PBE run on SrPbZrHfO6 (#82) (remark: doubtful) finished: hole mass (harmonic mean over directions) = 1.955 m_e